Relaxed structures from a DFT study of an ordered monolayer of the thiol C11H24OS (R-SH → RS* + ½ H2, R = 11-hydroxyundecyl) on bare Ag(111)

They can include metastable forms, forms that only their symmetry keeps from distorting, and reference structures, such as a clean host or a free molecule. Many lattices were held, and may come from another functional. Learned potentials proposed many of the starting structures, and made any amorphous part.

A slab (20 Ag, 22 C, 46 H, 2 O and 2 S atoms), relaxed in rev-vdW-DF2 with the first 10 atoms held:
92
Lattice="-7.2064 2.4964 0 0 -4.9927 0 0 0 42" pbc="T T F"
Ag -2.882 -3.328 1
Ag 0 -3.328 1
Ag -4.324 -0.832 1
Ag -1.441 -0.832 1
Ag -5.765 1.664 1
Ag -1.441 -4.161 3.354
Ag -5.765 -1.664 3.354
Ag -2.883 -1.664 3.354
Ag 0 -1.664 3.354
Ag -4.324 0.832 3.354
Ag -4.329 -2.526 5.711
Ag -1.467 -2.528 5.703
Ag -5.772 -0.05 5.702
Ag -0.022 -0.042 5.715
Ag -2.905 -0.004 5.765
Ag -0.04 -3.446 8.028
Ag -5.73 1.62 7.997
Ag -4.374 -0.86 8.103
Ag -1.542 -0.862 8.07
Ag -2.873 -3.365 8.194
S -7.144 0.679 9.908
S -4.017 -2.178 10.218
H -2.18 -0.75 10.991
H -3.775 0.016 11.21
H -6.278 -1.071 11.337
C -3.216 -0.929 11.323
C -7.026 -0.271 11.491
H -0.807 -3.237 11.648
H -5.645 1.093 12.428
H -0.135 -0.953 12.61
C -6.652 0.678 12.624
C -3.264 -1.428 12.763
H -2.595 -2.302 12.875
H -4.284 -1.797 12.986
H -1.881 0.045 13.569
H -3.584 0.505 13.684
C -2.892 -0.352 13.787
C -6.695 0.031 14.012
H -5.994 -0.824 14.056
H -0.498 -2.887 14.192
H -5.342 1.44 14.944
H -7.043 1.905 15.028
C -6.36 1.038 15.115
C -2.94 -0.886 15.217
H -2.246 -1.745 15.31
H -3.951 -1.296 15.415
H -1.582 0.541 16.121
H -3.284 1.016 16.2
C -2.603 0.148 16.292
C -6.448 0.475 16.534
H -5.762 -0.387 16.639
H -0.261 -2.42 16.707
H -5.094 -3.093 17.439
H -6.788 -2.595 17.461
C -6.124 1.523 17.601
C -2.701 -0.436 17.699
H -2.046 -1.327 17.769
H -3.731 -0.811 17.862
H -1.296 -4.118 18.707
H -2.972 -3.551 18.75
C -2.342 0.533 18.826
C -6.252 1.02 19.04
H -0.083 -1.821 19.221
H -5.608 0.13 19.177
H -4.819 -2.605 19.894
H -6.477 -1.999 19.902
C -5.871 -2.909 20.071
H -1.953 -1.05 20.248
C -2.533 -0.107 20.199
H -3.595 -0.406 20.304
H -2.642 -3.23 21.285
C -2.155 -4.218 21.389
H -1.065 -4.023 21.392
C -6.013 1.64 21.53
H -5.521 0.657 21.656
H -7.082 1.476 21.773
H -4.306 -2.272 22.272
H -5.813 -1.349 22.341
C -5.382 -2.354 22.504
H -3.695 0.028 22.688
C -2.597 0.132 22.706
H -2.193 -0.896 22.776
H -2.345 -2.992 23.764
C -2.218 -4.073 23.951
C -5.516 -2.744 23.975
H -5.389 1.156 24.083
H -1.157 -4.237 24.215
H -6.523 -2.497 24.355
O -4.539 -2.079 24.8
H -3.472 -0.274 24.973
O -3.044 0.606 25.09
H -4.005 -2.809 25.203

A slab (20 Ag, 22 C, 46 H, 2 O and 2 S atoms), relaxed in rev-vdW-DF2 with the first 10 atoms held:
92
Lattice="-7.2064 2.4964 0 0 -4.9927 0 0 0 42" pbc="T T F"
Ag -2.882 -3.328 1
Ag 0 -3.328 1
Ag -4.324 -0.832 1
Ag -1.441 -0.832 1
Ag -5.765 1.664 1
Ag -1.441 -4.161 3.354
Ag -5.765 -1.664 3.354
Ag -2.883 -1.664 3.354
Ag 0 -1.664 3.354
Ag -4.324 0.832 3.354
Ag -4.342 -2.541 5.693
Ag -1.472 -2.541 5.729
Ag -5.798 -0.023 5.701
Ag -2.88 -0.031 5.714
Ag -0.008 -0.024 5.764
Ag -4.353 -0.899 7.984
Ag -2.922 -3.382 8.098
Ag -7.178 -0.857 8.115
Ag -1.496 -0.855 8.081
Ag -5.822 1.661 8.112
S -1.095 -2.278 10.124
S -4.409 1.164 10.131
H -3.56 -1.647 10.812
H -6.984 2.158 10.813
C -4.247 -2.378 11.265
C -0.559 -0.949 11.287
H -5.237 -1.901 11.362
H -1.446 -0.303 11.428
H -2.732 -3.332 12.449
H -6.33 0.434 12.443
C -3.717 -2.854 12.61
C -0.086 -1.543 12.609
H -0.801 -2.317 12.945
H -4.379 1.352 13.014
H -2.895 -0.949 13.243
H -6.46 -2.179 13.359
C -3.581 -1.723 13.632
C -7.149 2.019 13.7
H -4.558 -1.218 13.765
H -0.92 0.022 13.85
H -2.098 -2.722 14.847
H -5.679 0.961 14.886
C -3.084 -2.235 14.983
C -6.661 1.451 15.034
H -3.759 -3.035 15.341
H -0.14 -1.85 15.363
H -2.297 -0.352 15.712
H -5.87 -1.68 15.806
C -6.543 -2.491 16.139
C -2.97 -1.158 16.06
H -3.958 -0.68 16.212
H -0.323 -4.509 16.299
H -1.476 -2.191 17.231
H -5.048 1.459 17.304
C -2.465 -1.716 17.39
C -6.039 1.929 17.465
H -3.134 -2.532 17.721
H -6.706 1.108 17.788
H -1.687 0.147 18.179
H -5.261 -1.208 18.266
C -2.35 -0.678 18.504
C -5.93 -2.029 18.586
H -3.34 -0.213 18.681
H -6.919 -1.559 18.752
H -0.845 -1.752 19.623
H -4.43 -3.082 19.733
C -1.829 -1.278 19.808
C -5.421 -2.619 19.903
H -2.497 -2.102 20.123
H -6.086 1.548 20.218
H -1.02 -4.446 20.651
H -4.647 -0.769 20.705
C -5.307 -1.594 21.033
C -1.699 -0.273 20.951
H -2.682 0.206 21.128
H -6.296 -1.13 21.217
H -3.792 -2.681 22.135
H -0.22 -1.396 22.079
C -1.207 -0.923 22.244
C -4.762 -2.188 22.335
H -1.891 -1.742 22.53
H -5.442 -2.974 22.714
H -3.964 -0.292 23.007
H -0.301 -4.213 23.254
C -4.548 -1.132 23.415
C -1.103 0.041 23.422
H -2.044 0.617 23.533
H -5.513 -0.719 23.766
O -3.778 -1.619 24.533
O -0.779 -0.633 24.642
H -1.577 -1.14 24.901
H -4.339 -2.222 25.056

A slab (20 Ag, 22 C, 46 H, 2 O and 2 S atoms), relaxed in rev-vdW-DF2 with the first 10 atoms held:
92
Lattice="-7.2064 2.4964 0 0 -4.9927 0 0 0 42" pbc="T T F"
Ag -2.882 -3.328 1
Ag 0 -3.328 1
Ag -4.324 -0.832 1
Ag -1.441 -0.832 1
Ag -5.765 1.664 1
Ag -1.441 -4.161 3.354
Ag -5.765 -1.664 3.354
Ag -2.883 -1.664 3.354
Ag 0 -1.664 3.354
Ag -4.324 0.832 3.354
Ag -1.478 -2.526 5.707
Ag -0.011 -0.05 5.681
Ag -5.775 -0.042 5.696
Ag -2.916 -0.023 5.733
Ag -4.32 -2.509 5.784
Ag -0.051 -3.397 7.98
Ag -1.442 -0.936 8.043
Ag -5.807 1.658 8.03
Ag -2.898 -3.374 8.181
Ag -4.405 -0.864 8.188
S -2.26 0.008 10.15
S -5.712 0.515 10.189
H -0.004 -4.246 10.713
H -3.829 -3.057 10.81
C -0.978 -4.215 11.221
C -4.799 -3.292 11.273
H -1.254 -3.152 11.341
H -5.383 -2.358 11.315
H -0.455 -0.932 12.428
H -4.081 0.127 12.547
C -0.912 0.065 12.571
C -4.602 1.096 12.655
H -1.935 -0.113 12.951
H -5.586 0.873 13.107
H -2.805 -2.79 13.154
H -6.308 -1.429 13.214
C -0.119 -4.114 13.6
C -3.804 -2.982 13.588
H -0.588 -3.116 13.706
H -4.296 -1.994 13.657
H -3.165 0.426 14.913
H -6.755 1.721 14.878
C -0.033 -4.778 14.976
C -3.659 -3.577 14.988
H -1.053 0.014 15.355
H -4.663 1.215 15.406
H -1.869 -2.496 15.552
H -5.454 -1.238 15.617
C -2.879 -2.693 15.959
H -3.37 -1.704 16.034
C -6.472 -1.439 15.999
H -6.957 -0.448 16.093
H -2.273 0.694 17.272
H -5.893 1.915 17.29
C -2.761 -3.308 17.352
C -6.379 -2.087 17.382
H -0.191 -4.786 17.763
H -3.774 -3.508 17.751
H -0.974 -2.245 17.952
H -4.594 -1.044 18.03
C -1.989 -2.443 18.345
H -2.475 -1.452 18.429
C -5.616 -1.241 18.405
H -6.098 -0.249 18.494
H -1.408 -4.071 19.643
C -1.888 -3.077 19.731
H -5.051 -2.883 19.694
C -5.535 -1.891 19.789
H -2.906 -3.274 20.118
H -6.556 -2.093 20.162
H -0.098 -2.043 20.369
H -3.758 -0.843 20.435
C -1.121 -2.231 20.745
H -1.596 -1.233 20.823
C -4.772 -1.058 20.822
H -5.264 -0.074 20.94
H -4.184 -2.741 22.049
H -0.565 -3.862 22.066
C -1.065 -2.878 22.128
C -4.656 -1.751 22.183
H -2.09 -3.078 22.487
H -5.661 -1.938 22.605
H -2.866 -0.655 22.724
H -6.481 0.532 22.955
C -0.353 -2.026 23.176
C -3.822 -0.955 23.182
H -0.742 -0.988 23.159
H -4.342 -0.027 23.484
O -3.459 -1.723 24.348
O -0.462 -2.579 24.49
H -1.398 -2.468 24.761
H -4.253 -1.835 24.904

A slab (12 Ag, 11 C, 23 H, 1 O and 1 S atoms), relaxed in rev-vdW-DF2 with the first 6 atoms held:
48
Lattice="-4.3238 2.4964 0 0 -4.9927 0 0 0 42" pbc="T T F"
Ag 0 -3.328 1
Ag -1.441 -0.832 1
Ag -2.882 1.664 1
Ag -2.883 -1.664 3.354
Ag 0 -1.664 3.354
Ag -1.441 0.832 3.354
Ag -1.429 -2.489 5.709
Ag -2.87 -0.022 5.746
Ag -0.017 -4.97 5.751
Ag -2.873 -3.32 7.99
Ag -4.315 -0.862 8.146
Ag -1.472 -0.824 8.156
S -0.603 -2.02 10.205
H -2.183 1.125 10.453
C -1.887 -3.014 11.086
H -2.775 -2.376 11.229
H -0.402 -4.085 12.225
C -1.344 -3.535 12.412
H -2.572 -0.318 12.415
H -1.091 -2.688 13.076
C -2.342 0.522 13.098
H -3.302 1.053 13.254
H -0.867 -0.539 14.272
H -3.027 -1.829 14.41
C -1.835 -0.024 14.432
C -2.814 -0.988 15.098
H -1.618 0.816 15.119
H -3.785 -0.476 15.252
H -1.347 -2.053 16.279
C -2.316 -1.539 16.433
H -3.517 1.655 16.407
C -3.297 -2.501 17.098
H -2.101 -0.698 17.121
H -4.264 -1.985 17.259
H -1.829 -3.582 18.26
C -2.792 -3.061 18.427
H -4.009 0.145 18.397
H -2.566 -2.227 19.119
C -3.773 0.971 19.096
H -0.408 -1.001 19.274
H -2.304 -0.151 20.227
H -0.229 -3.824 20.322
C -3.249 0.395 20.411
C -4.231 -0.563 21.058
H -3.013 1.212 21.117
H -0.812 -2.518 21.395
O -3.573 -1.196 22.173
H -4.235 -1.711 22.67

A slab (12 Ag, 11 C, 23 H, 1 O and 1 S atoms), relaxed in rev-vdW-DF2 with the first 6 atoms held:
48
Lattice="-4.3238 2.4964 0 0 -4.9927 0 0 0 42" pbc="T T F"
Ag 0 -3.328 1
Ag -1.441 -0.832 1
Ag -2.882 1.664 1
Ag -2.883 -1.664 3.354
Ag 0 -1.664 3.354
Ag -1.441 0.832 3.354
Ag -1.457 -2.494 5.714
Ag -0.025 -0.02 5.744
Ag -2.883 0.013 5.758
Ag -0.047 -3.322 8.02
Ag -1.403 -0.823 8.15
Ag -2.895 1.612 8.13
S -2.666 -1.822 10.099
H -0.907 -3.25 11.026
C -1.764 -2.704 11.453
H -3.032 0.551 11.502
H -1.372 -1.917 12.12
C -2.717 1.357 12.189
H -3.633 1.916 12.459
H -1.174 0.214 13.203
H -3.334 -1.026 13.482
C -2.107 0.755 13.457
H -1.808 -3.428 14.15
C -3.073 -0.195 14.165
H -4.024 0.34 14.362
H -1.578 -1.284 15.296
H -3.741 -2.553 15.496
C -2.535 -0.756 15.481
C -3.511 -1.707 16.172
H -2.287 0.08 16.164
H -0.151 -3.681 16.334
H -2.032 -2.762 17.349
C -3 -2.246 17.508
H -4.188 0.94 17.514
H -2.778 -1.399 18.186
C -3.975 1.79 18.191
H -0.622 -0.194 18.342
H -2.495 0.758 19.39
H -0.34 -3.053 19.501
C -3.473 1.258 19.533
H -3.282 -2.89 20.219
C -0.13 -2.21 20.185
H -1.094 -1.701 20.366
H -2.97 -0.783 21.343
C -3.941 -0.274 21.497
O -0.601 -3.701 21.999
H -3.773 0.545 22.224
H -0.236 -4.138 22.789

A slab (12 Ag, 11 C, 23 H, 1 O and 1 S atoms), relaxed in rev-vdW-DF2 with the first 6 atoms held:
48
Lattice="-4.3238 2.4964 0 0 -4.9927 0 0 0 42" pbc="T T F"
Ag 0 -3.328 1
Ag -1.441 -0.832 1
Ag -2.882 1.664 1
Ag -2.883 -1.664 3.354
Ag 0 -1.664 3.354
Ag -1.441 0.832 3.354
Ag -2.896 -0.022 5.747
Ag -0.013 0.006 5.709
Ag -1.426 -2.475 5.753
Ag -2.894 1.671 7.992
Ag -1.451 -0.865 8.149
Ag -4.295 -0.825 8.157
S -0.826 0.47 10.208
H -3.567 1.122 10.461
C -3.858 1.982 11.088
H -2.968 -2.372 11.219
H -1.011 -1.575 12.245
C -0.069 -1.022 12.423
H -3.159 -0.296 12.442
H -0.321 -0.167 13.077
C -3.393 0.548 13.118
H -2.436 1.083 13.274
H -0.545 -3.006 14.295
H -2.702 -1.789 14.441
C -3.903 0.009 14.455
C -2.922 -0.949 15.127
H -4.124 0.852 15.137
H -1.954 -0.43 15.283
H -0.061 -4.518 16.308
H -2.206 -3.292 16.432
C -3.419 -1.501 16.462
C -2.431 -2.458 17.126
H -3.638 -0.662 17.151
H -1.467 -1.935 17.285
H -3.888 1.443 18.291
H -1.706 0.186 18.418
C -2.927 -3.023 18.455
C -1.937 1.012 19.117
H -3.155 -2.193 19.15
H -0.979 -3.452 19.286
H -3.39 -0.116 20.265
H -1.135 -1.279 20.355
C -2.448 0.438 20.439
C -1.453 -0.508 21.086
H -2.684 1.256 21.143
H -0.548 0.044 21.407
O -2.096 -1.131 22.215
H -1.426 -1.632 22.715

A slab (28 Ag, 22 C, 46 H, 2 O and 2 S atoms), relaxed in rev-vdW-DF2 with the first 14 atoms held:
100
Lattice="-10.089 -2.4964 0 0 -4.9927 0 0 0 42" pbc="T T F"
Ag -7.206 -5.825 1
Ag -4.324 -5.825 1
Ag -8.648 -3.328 1
Ag -5.765 -3.328 1
Ag -2.882 -3.328 1
Ag 0 -3.328 1
Ag -1.441 -0.832 1
Ag -8.648 -6.657 3.354
Ag -7.206 -4.161 3.354
Ag -4.324 -4.161 3.354
Ag -1.441 -4.161 3.354
Ag -5.765 -1.664 3.354
Ag -2.883 -1.664 3.354
Ag 0 -1.664 3.354
Ag -8.676 -4.994 5.711
Ag -5.782 -5.011 5.718
Ag -2.927 -5.013 5.719
Ag -0.015 -4.99 5.723
Ag -4.363 -2.492 5.733
Ag -1.458 -2.515 5.702
Ag -7.24 -2.544 5.768
Ag -7.239 -5.864 8.027
Ag -2.869 -3.302 8.035
Ag -1.495 -0.825 8.044
Ag -5.831 -3.361 8.123
Ag -0.052 -3.363 8.091
Ag -4.374 -5.902 8.15
Ag -8.709 -3.317 8.164
S -4.445 -4.254 10.081
S -9.252 -4.793 10.181
H -1.413 -5.176 10.825
H -1.5 -2.668 10.785
H -6.553 -5.052 11.011
H -6.8 -2.579 10.979
C -0.651 -2.161 11.274
C -5.742 -4.411 11.389
C -1.041 -0.753 11.7
C -6.282 -3.058 11.833
H -5.438 -2.395 12.105
H -0.152 -0.212 12.073
H -5.249 -4.931 12.228
H -0.377 -2.758 12.161
H -3.012 -1.339 12.374
H -2.993 -3.845 12.585
H -8.295 -6.328 12.676
H -8.089 -3.85 12.709
C -2.122 -0.825 12.788
C -7.248 -3.198 13.011
C -2.543 -4.472 13.377
C -7.792 -6.854 13.511
H -1.754 -1.471 13.609
H -1.647 -3.927 13.73
H -6.948 -6.203 13.813
H -6.739 -3.719 13.846
H -4.392 -5.233 14.217
H -4.503 -2.713 14.314
H -9.618 -2.639 14.379
H -9.77 -5.111 14.451
C -3.523 -4.628 14.543
C -8.755 -7.01 14.688
C -4.024 -3.305 15.119
C -9.262 -5.685 15.252
H -3.041 -5.219 15.347
H -3.162 -2.7 15.462
H -8.253 -2.586 15.495
H -8.398 -5.063 15.558
H -5.857 -4.114 15.939
H -6.035 -1.596 16.01
H -0.998 -3.962 16.122
H -1.103 -1.446 16.212
C -5.01 -3.484 16.275
C -0.125 -3.358 16.436
C -5.545 -2.164 16.825
C -0.616 -2.033 17.017
H -4.524 -4.047 17.095
H -9.713 -6.444 17.227
H -4.696 -1.537 17.159
H -9.834 -3.92 17.333
H -7.393 -2.939 17.648
H -7.508 -5.416 17.746
H -2.66 -5.336 17.814
H -2.425 -2.851 17.88
C -6.526 -2.337 17.987
C -1.592 -2.19 18.184
C -7.015 -5.996 18.551
C -2.16 -0.852 18.66
H -6.044 -2.927 18.789
H -6.152 -5.392 18.886
H -1.347 -5.173 18.988
H -1.095 -2.706 19.027
H -8.869 -6.754 19.399
H -3.945 -1.735 19.508
H -8.814 -4.376 19.558
C -7.985 -6.158 19.714
C -3.164 -1.002 19.788
O -3.749 -4.697 20.031
O -8.404 -4.901 20.271
H -7.511 -6.703 20.546
H -2.662 -1.38 20.699
H -4.342 -4.763 20.801

A slab (28 Ag, 22 C, 46 H, 2 O and 2 S atoms), relaxed in rev-vdW-DF2 with the first 14 atoms held:
100
Lattice="-10.089 -2.4964 0 0 -4.9927 0 0 0 42" pbc="T T F"
Ag -7.206 -5.825 1
Ag -4.324 -5.825 1
Ag -8.648 -3.328 1
Ag -5.765 -3.328 1
Ag -2.882 -3.328 1
Ag 0 -3.328 1
Ag -1.441 -0.832 1
Ag -8.648 -6.657 3.354
Ag -7.206 -4.161 3.354
Ag -4.324 -4.161 3.354
Ag -1.441 -4.161 3.354
Ag -5.765 -1.664 3.354
Ag -2.883 -1.664 3.354
Ag 0 -1.664 3.354
Ag -8.676 -4.994 5.711
Ag -5.784 -5.011 5.717
Ag -2.929 -5.012 5.717
Ag -0.014 -4.99 5.723
Ag -4.363 -2.492 5.731
Ag -1.458 -2.515 5.702
Ag -7.241 -2.543 5.769
Ag -7.241 -5.866 8.028
Ag -2.868 -3.299 8.032
Ag -1.498 -0.821 8.04
Ag -4.378 -5.903 8.144
Ag -5.83 -3.363 8.121
Ag -0.051 -3.361 8.091
Ag -8.71 -3.316 8.167
S -4.427 -4.257 10.073
S -9.227 -4.797 10.18
H -1.376 -5.166 10.816
H -1.484 -2.66 10.757
H -6.538 -5.041 11.003
H -6.772 -2.567 10.967
C -0.636 -2.162 11.258
C -5.724 -4.404 11.381
C -1.02 -0.754 11.69
C -6.257 -3.048 11.822
H -0.376 -2.768 12.143
H -5.412 -2.388 12.095
H -0.13 -0.225 12.079
H -5.234 -4.926 12.22
H -3.004 -1.328 12.337
H -8.286 -6.325 12.646
H -2.973 -3.84 12.571
H -8.063 -3.843 12.696
C -2.113 -0.826 12.765
C -7.227 -3.185 12.998
C -2.527 -4.474 13.361
C -7.78 -6.841 13.487
H -1.76 -1.483 13.585
H -1.628 -3.936 13.717
H -6.94 -6.181 13.782
H -6.719 -3.698 13.838
H -4.377 -5.234 14.199
H -4.49 -2.715 14.291
H -9.774 -5.107 14.404
H -9.597 -2.634 14.364
C -3.509 -4.628 14.525
C -8.74 -6.993 14.666
C -4.009 -3.303 15.097
C -9.26 -5.665 15.212
H -3.028 -5.217 15.331
H -3.146 -2.697 15.435
H -8.402 -5.031 15.51
H -8.232 -2.553 15.48
H -5.835 -4.115 15.93
H -6.018 -1.593 15.972
H -0.989 -3.951 16.091
H -1.122 -1.436 16.155
C -4.99 -3.477 16.257
C -0.122 -3.334 16.398
C -5.531 -2.153 16.794
C -0.625 -2.008 16.964
H -4.499 -4.027 17.083
H -4.685 -1.522 17.125
H -9.703 -6.405 17.196
H -9.849 -3.881 17.27
H -7.383 -2.919 17.612
H -7.491 -5.395 17.687
H -2.681 -5.325 17.747
H -2.42 -2.838 17.846
C -6.517 -2.316 17.952
C -1.595 -2.163 18.138
C -7.006 -5.969 18.501
C -2.177 -0.827 18.599
H -6.144 -5.365 18.836
H -6.041 -2.901 18.761
H -1.37 -5.136 18.921
H -1.086 -2.662 18.985
H -8.869 -6.714 19.342
H -8.802 -4.331 19.469
H -3.956 -1.716 19.453
C -7.986 -6.115 19.657
C -3.18 -0.976 19.728
O -3.775 -4.672 19.96
O -8.407 -4.851 20.194
H -7.519 -6.651 20.499
H -2.677 -1.342 20.643
H -4.366 -4.735 20.732

A slab (28 Ag, 22 C, 46 H, 2 O and 2 S atoms), relaxed in rev-vdW-DF2 with the first 14 atoms held:
100
Lattice="-10.089 -2.4964 0 0 -4.9927 0 0 0 42" pbc="T T F"
Ag -7.206 -5.825 1
Ag -4.324 -5.825 1
Ag -8.648 -3.328 1
Ag -5.765 -3.328 1
Ag -2.882 -3.328 1
Ag 0 -3.328 1
Ag -1.441 -0.832 1
Ag -8.648 -6.657 3.354
Ag -7.206 -4.161 3.354
Ag -4.324 -4.161 3.354
Ag -1.441 -4.161 3.354
Ag -5.765 -1.664 3.354
Ag -2.883 -1.664 3.354
Ag 0 -1.664 3.354
Ag -8.682 -4.999 5.692
Ag -5.792 -4.985 5.708
Ag -2.888 -4.998 5.738
Ag -4.358 -2.513 5.708
Ag -0.021 -0.016 5.7
Ag -7.23 -2.533 5.77
Ag -1.496 -2.495 5.755
Ag -7.234 -5.81 8.048
Ag -4.376 -5.828 7.989
Ag -0.024 -3.344 7.994
Ag -8.65 -3.347 8.121
Ag -5.831 -3.295 8.183
Ag -2.888 -3.312 8.153
Ag -1.497 -0.8 8.17
S -10.067 -3.502 10.201
S -4.36 -3.461 10.215
H -9.214 -6.202 10.353
H -3.617 -1.137 10.381
C -9.535 -6.962 11.085
C -4.061 -1.861 11.085
H -5.034 -1.456 11.407
H -7.582 -2.788 11.523
H -0.329 -4.061 11.608
H -7.401 -5.338 11.895
H -2.211 -2.605 11.889
H -2.233 -5.104 12.084
C -8.397 -2.262 12.057
C -3.108 -2.07 12.255
C -7.857 -5.967 12.686
H -8.752 -2.952 12.845
C -2.669 -0.744 12.878
H -3.58 -2.719 13.015
H -8.7 -5.373 13.092
H -3.552 -5.186 13.254
H -6.008 -1.846 13.417
H -5.769 -4.348 13.588
H -0.792 -1.514 13.618
C -6.839 -6.215 13.8
H -0.69 -3.998 13.804
C -1.653 -0.933 14.004
C -6.28 -4.921 14.389
C -1.151 -4.612 14.601
H -7.315 -1.817 14.605
H -7.12 -4.281 14.724
H -2.101 -1.554 14.806
H -2.012 -4.024 14.971
H -4.472 -5.772 15.231
H -4.276 -3.256 15.349
H -9.383 -2.92 15.367
H -9.22 -5.405 15.516
C -5.32 -5.139 15.558
C -0.145 -4.808 15.734
C -4.782 -3.836 16.147
C -9.706 -5.995 16.317
H -5.835 -5.715 16.35
H -5.63 -3.205 16.478
H -0.611 -0.415 16.54
H -0.468 -2.883 16.667
H -2.97 -4.674 16.978
H -7.872 -6.82 17.109
H -2.789 -2.154 17.078
H -7.73 -4.291 17.231
C -3.815 -4.043 17.314
C -8.718 -6.199 17.466
C -3.271 -2.736 17.888
C -8.18 -4.892 18.045
H -4.315 -4.611 18.12
H -9.202 -6.784 18.272
H -4.111 -2.113 18.25
H -9.02 -4.298 18.449
H -1.429 -3.579 18.673
H -1.26 -1.055 18.744
H -6.292 -5.698 18.757
H -6.207 -3.168 18.9
C -2.269 -2.953 19.025
C -7.142 -5.108 19.147
C -1.707 -1.646 19.562
C -6.611 -3.799 19.709
H -2.768 -3.505 19.844
H -7.596 -5.7 19.965
H -2.517 -1.033 20.006
H -7.431 -3.233 20.193
O -0.639 -1.835 20.51
O -5.509 -3.977 20.621
H -0.953 -2.451 21.197
H -5.797 -4.59 21.323
